Simulation summary

| Formula | System | Functional | Remark | Initial-state contribution to the Ga 1s binding energy shift from the average over Ga atoms in the defect-free film [eV] | Initial-state Ga 1s core-level binding energy shift relative to the same atom in the defect-free structure [eV] |
|---|---|---|---|---|---|
| amorphous In-Ga mixed oxide with a molar In-to-Ga ratio of 1:5 | Ga atom (with a share of the trapped electrons; neighbours O at 1.88, 1.92 and 1.97 Å; nearest metal In at 2.64 Å; 1.49 Å from the defect) at an O vacancy (charge 0; the missing O was bonded to 1 In and 2 Ga; nearest metals In at 1.4 Å, Ga at 1.5 Å, Ga at 2.5 Å, In at 3.4 Å and Ga at 3.6 Å) | DFT (r2SCAN) | not checked against measurements; a learned potential made the glass; with the core hole its sign may differ | 0.54 | 0.21 |